First-principles data

Ba$_2$SnTiO$_6$ in Fm$\bar{3}$m, Sc$_{Sn}$ center, 1 in every 4 substituted
functional: PBEsol
ΔE$_{sub}$: -3.13 eV

CuInS$_2$ in P6$_3$/mmc, Zn$_{In}$ center, 1 in every 8 substituted
functional: SCAN
remark: doubtful: it includes the strain energy of another functional's geometry
ΔE$_{sub}$: 1.15 eV